According to DFT (r2SCAN), B on N's site next to O on N's site in h-BN (P63/mmc) (at the measured lattice, charge -1) (remark: such values missed their lab check, which had only other elements) has an initial-state B 1s core-level binding-energy shift relative to the perfect crystal (single atom 2.7 Å from the defect center, highest value among 3 inequivalent sites at that distance) of 0.78 eV.